one Sc atom on free-standing monolayer 1H-TaS2 with one S vacancy in the upper face, at the transition state for passing through
functional: rev-vdW-DF2
distortion energy of the sheet: 4.59 eV

free-standing (111) slab of cubic (Fm-3m) HfO₂ with 8 cation layers, bare surfaces, constrained to its original symmetry
functional: LDA on r2SCAN+rVV10 geometries
remark: not checked against measurements; keeps its phase only while its symmetry is held
surface energy σ (mean of both faces): 1.30 J m⁻²
energy difference E − E_m (m: bulk monoclinic P21/c phase): 389.6 meV per cation
magnitude of the vacuum-level step across the film: 0.00 eV

Ge(C₃H₂O₄)(OH)₄²⁻ (aq), trigonal bipyramidal, singlet, ligand bound by 1 carboxyl O; ligand, in any protonation state: malonate
functional: B3LYP-D4/C-PCM with no outer waters
distance from the most positive H to its bonded O atom: 0.970 angstrom
ZPE: 286.9 kJ/mol
CN of Ge: 5

Σ3 (112) symmetric tilt grain boundary about the [1-10] axis in CsCl-type RuAl, with Ni substituting for Ru, solute coverage 1.15 atoms/nm²
functional: r2SCAN + Landauer transport
remark: this method missed its lab check on pure metals' clean boundaries; the solute hardly binds there; the solute's site lies off the boundary plane; may not be converged
solute-induced increase in specific grain boundary resistance: 0.071 fΩ m²
specific resistance: 0.726 fΩ m²
average reflection probability R: 49.7 %
Landauer–Büttiker conductance per unit area: 0.6846 ×10¹⁵ S/m²

Σ7 (21-30)[0001] symmetric tilt grain boundary in hcp Zr
functional: RPBE
remark: the same calculation in r2SCAN missed its lab check; a lower structure may exist; may depend on the cell's size
σ_GB (grain boundary energy): 0.485 J m⁻²

gas-phase reaction Ta(OH)2 → Ta(OH) + OH
functional: PBE0-D3(BJ)
remark: a ground state's spin is unsure
d(Ta-O) to the leaving ligand in the reactant: 1.864 angstrom
Σ(Wiberg-Mayer bond orders) to the leaving ligand: 1.07
inverse compliance constant of the breaking bond: 469 N/m
sum of Bader atomic charges over the leaving ligand in the reactant: -0.66 e
electronic dissociation energy to unrelaxed fragments: 564 kJ/mol

Mo(110), with half a layer of O in threefold hollows (2×1), band of the antisymmetric Mo-O stretch of O bonded to three Mo (the higher in wavenumber of 2 such; 8 modes per cell), cell covering 1.1 square nanometres
functional: GGA-PBEsol
remark: such values missed their lab check in r2SCAN+rVV10
mean harmonic wavenumber weighted by IR intensity: 445 1/cm

clean Ru(0001), reaction Ru(acac)2(CO)2 → Ru(acac)(CO)2* + acac* (Ru(acac)2(CO)2 = bis(acetylacetonato)dicarbonylruthenium), cell footprint 1.57 nm²
functional: r2SCAN+rVV10
remark: crowded by its periodic images
shorter of the two scissile ruthenium–oxygen bond distances at the transition state: 2.47 angstrom
ruthenium–oxygen distance in the transition state for the longer of the two such bonds broken in the reaction: 5.21 angstrom
lower limit of the transition-state imaginary frequency: 68 1/cm

gaseous ReI5
functional: ωB97M-V//PBE0-D3(BJ)
energy of the broken-symmetry singlet relative to the triplet: 30.5 kJ/mol

gaseous IrO2Cl2, name: dichlorodioxoiridium
functional: ωB97M-V//ωB97X-D3(BJ)
remark: not checked against measurements; the double hybrid and the other functionals disagree; spin-contaminated
vertical detachment energy of the anion: 5.49 eV

4H-SiC, Ruᵢ migration, path: the lowest for long-range travel within one plane, charge +2
functional: HSE06 hybrid DFT
remark: a rival form or path lies close; not checked against measurements
volume of migration, defined as +∂E_m/∂p: 5.8 Å3
∂E_m/∂ε_biax in the (001) plane, tensile strain positive: -83 meV/%
(∂E_m/∂ε)_min over orientations, uniaxial stress along [100], tension positive: -60 meV/%
upper limit over orientations of the slope of hopping barrier versus tensile strain, uniaxial loading along [100]: 9 meV/%

SiMeCl3 adsorbed on amorphous SiO2 with 4.1 OH per nm², molecular adsorption, coverage 0.69 nm⁻²
functional: r2SCAN+rVV10
remark: this method missed its lab check; one small patch, and a learned potential made the glass; the surface is metastable, as it has a lower form
adsorption energy E_ads (negative = exothermic): -0.70 eV

hydrogen-terminated silicon (110) with one Si-H bond per top-layer atom, etch step (*Si)(*SiH)2Si(OH) + HF(g) → (*Si)(*SiH)SiF(OH) + *SiH2 (HF breaking the Si-Si chain bond), computational cell spanning 1.25 nm² in the surface plane
functional: transition-state theory on HSE06-D3(BJ)//r2SCAN+rVV10 with a ωB97M-V cluster correction
remark: r2SCAN+rVV10 missed its lab check on barriers
decadic logarithm of the barrier-crossing frequency per vacant site in s⁻¹ from the gas at 1 Torr and 25 °C: -24.0
decadic logarithm of the barrier-crossing frequency per vacant site in s⁻¹ from the gas at 1 Torr and 250 °C: -12.5
decadic logarithm of the barrier-crossing frequency per vacant site in s⁻¹ from the gas at 1 Torr and 600 °C: -6.3
log10 of the forward rate constant (s⁻¹) at 25 °C, starting from the adsorbed reactant: -21.0
log10 of the forward rate constant (s⁻¹) at 250 °C, starting from the adsorbed reactant: -6.9
log10 of the forward rate constant (s⁻¹) at 600 °C, starting from the adsorbed reactant: 0.6

vacant O site near the junction of GeO₂ with the (001) surface of Ge, 0.6 Å into the amorphous GeO2 from interface 1, total charge 0, reaction: Ge-Ge + HF → Ge-F + H-Ge
functional: HISS + transition-state theory with a kT/h prefactor
remark: one path at one site in one model; the bonds that change differ from those named; may include a change elsewhere in the stack; the products have a lower arrangement; not checked against measurements
zero-point-corrected log10 of the reverse reaction rate in s⁻¹ at 125 °C: -13.4
zero-point-corrected log10 of the reverse reaction rate in s⁻¹ at 400 °C: -2.4

amorphous InGaZnO4 (cooled at 3 K/ps), H atom (neighbours In at 1.85 Å (which has 4 O); nearest O at 2.52 and 2.60 Å) at an O vacancy holding one H (charge +1; as H on metal; the missing O was bonded to 3 Ga; nearest metals Ga at 1.6 Å, Ga at 2.1 Å, Ga at 2.7 Å, Ga at 2.8 Å and In at 3.3 Å)
functional: r2SCAN meta-GGA
remark: such values missed their lab check, which had only other elements; a learned potential made the glass; includes a lasting rearrangement of the glass
C_Q(²H): 0.036 MHz
asymmetry parameter of the nuclear quadrupole interaction: 0.33

interstitial oxygen in amorphous gallium zinc oxide (Ga:Zn = 2:1), O_a–O_b peroxo species when q = 0, r(O_a–Ga) = 1.86, 1.92 Å, r(O_b–Ga) = 2.04 Å, r(O_b–Zn) = 2.11 Å
functional: r2SCAN meta-GGA
remark: a learned potential made the glass; not checked against measurements, and a related check on crystals missed; the RPA puts such levels lower in energy; one site in one model
(-2/0) level's depth below the conduction band minimum: 1.55 eV

the reaction CHCHCHCC* → CHCHCH* + C2* on Si-terminated CoSi2(111) precovered with 16.1 Si per nm², 1.12 nm² cell
functional: harmonic transition-state theory on RPBE//rev-vdW-DF2
remark: the surface itself rearranges
log10 of the rate constant of the forward reaction in s⁻¹ at 200 °C: -3.5
log10 of the rate constant of the forward reaction in s⁻¹ at 300 °C: -0.6
log10 of the rate constant of the forward reaction in s⁻¹ at 400 °C: 1.5

Ru(0001) (clean) vs. a-HfO₂ (6.7 OH nm⁻²), initial uptake of dichlorobis(cyclopentadienyl)hafnium after the inhibitor (dimethylamino)trimethylsilane (100 Pa; a full layer wherever it stays), partial pressure of the precursor: 10 Pa
functional: transition-state theory on rev-vdW-DF2//r2SCAN+rVV10 (no better than guessing on published processes)
remark: this method missed its lab check on sticking probabilities; first steps on ideal surfaces, not a film's selectivity; one patch of a glass that a learned potential made; this approach missed its lab check on selectivity; uptake on HfO2 is rough; uptake on Ru(0001) may be too high
log10 of the ratio of the uptake rate on Ru(0001) to that on HfO₂ at 150 °C: 20.6
log10 of the ratio of the uptake rate on Ru(0001) to that on HfO₂ at 250 °C: 16.1

clean TaC(100) surface with an adsorbed Ag_2 cluster, putative global minimum, unreacted with the surface
functional: RPBE
remark: the same calculation in r2SCAN+rVV10 missed its lab check
cluster binding energy per atom vs. separated adatoms on the surface (positive = bound): 0.13 eV
energy cost of splitting off one atom as an isolated adatom: 0.26 eV
formation energy per atom relative to the bulk metal: 0.72 eV
mean adsorption energy per atom relative to free atoms (positive = exothermic): 1.29 eV

hydroxylated m-ZrO₂(-111), bridging OH coverage 4.5 nm⁻², reaction Zr(NMe2)4 → Zr(NMe2)3* + NMe2* (Zr(NMe2)4 = tetrakis(dimethylamido)zirconium) at a full inhibitor layer of (dimethylamino)trimethylsilane (bound by SiMe3(NMe2) + H* → SiC3H9* + C2H7N; 3.0 per nm²), less one molecule per cell,, cell footprint 1.33 nm²
functional: rev-vdW-DF2//r2SCAN+rVV10
remark: not checked against measurements; from a constrained structure, not a true saddle; other bonds change too
apparent barrier (transition state vs. separated reactants): 0.02 eV
barrier height measured from the adsorbed state: 0.75 eV
ΔE_TS, inhibited minus uninhibited surface, each at its best site: 1.07 eV

Ge, vacancy (V_Ge), at the measured lattice, charge -1, spin 1/2, about Cs symmetry, nucleus: Ge with 4 Ge at 2.45 to 2.49 Å, 2.49 Å from the atom with the most spin
functional: DD-PBE0 on HSE06 geometries
remark: probably depends on the cell's size; sensitive to the k-mesh; the isotropic part lacks core polarization
⁷³Ge isotropic HF parameter a: -6.61 MHz
anisotropic ⁷³Ge hyperfine coupling constant b (A∥ = a + 2b): -0.99 MHz

cleavage by aqueous HF of the Si–N bond of Si(OH)₂-NH in cyclic Si(OH)₂NH(SiH₂NH)₂, a cluster model for silicon nitride, associative attack at 1 molar etchant, with 3 more water molecules included explicitly
functional: LC-ωPBE-D3(BJ)/SMD//B3LYP-D4
remark: this method missed its lab check; ωB97M-V's Si-N barriers are far below those from measured etch rates
free energy of activation ΔG_act (25 °C, max. rise from reactants or any prior minimum): 41.4 kJ/mol
log10 of the reaction rate per bond in 1/s from the Eyring equation at 25 °C with 1 M etchant: 5.5

cleavage of the Si–N bond in the silicon nitride model cluster Si(OH)₃-NH₂ by aqueous OH⁻ in the presence of N(CH₃)₄⁺, 3 additional explicit water molecules, 1 M preassociated etchant, associative pathway
functional: B3LYP-D4/C-PCM
remark: this method missed its lab check; ωB97M-V's Si-N barriers are far below those from measured etch rates
free energy difference at 25 °C between the two points that fix the ωB97M-V barrier (upper minus lower): 67.7 kJ/mol

clean W(110), reaction [S]* + AlMe2(OiPr) → Me* + [S]AlMe(OiPr)* (AlMe2(OiPr) = isopropoxodimethylaluminium) at a full inhibitor layer of butanethiol (bound by BuSH → C4H9* + S* + ½ H2; 2.7 per nm²), 1.48 nm² slab cell, gas phase at 10 Pa
functional: transition-state theory on r2SCAN+rVV10
remark: not checked against measurements; an unconfirmed saddle; the product can fall back, so it assumes a further step that takes 1 s; the separated products may be too high; with estimated vibrations
log₁₀ of the net reaction rate per surface site (s⁻¹) at 150 °C, side reactions ignored: -17.4
log₁₀ of the net reaction rate per surface site (s⁻¹) at 250 °C, side reactions ignored: -17.1
log₁₀ of the net reaction rate per surface site (s⁻¹) at 350 °C, side reactions ignored: -16.9